1. Zr3Al5Sn2 (space group Cmmm): r2SCAN bulk modulus K 101 GPa
2. GaRhF6 (space group R-3): PET-OMat, on slabs that it relaxed and DFT didn't Wulff-averaged surface energy from slabs optimized solely with a machine-learned force field 0.68 J/m², surface area contribution of the main facet family to the equilibrium morphology (slabs optimised with an ML potential alone) 76 %, flatness of the Wulff construction from ML-relaxed slabs without DFT relaxation 1, equilibrium crystal shape (ECS) elongation from MLIP-only slab relaxations 1.05, ECS sphericity from surface slabs optimised with an ML potential alone 0.88
3. GaSb with +1.6% applied strain: HSE with spin-orbit coupling, exact exchange interpolated by composition min(EX, EL) − EΓ 0.261 eV
4. WSe2:Nb (N_Nb = 10^17.4 cm⁻³, T_growth = 650 °C, anion share = 0.3): VASP (PBEsol with hybrid band edges) log10 of the hole concentration in cm⁻³ 16.98, supersaturation of the dopant -1.11 eV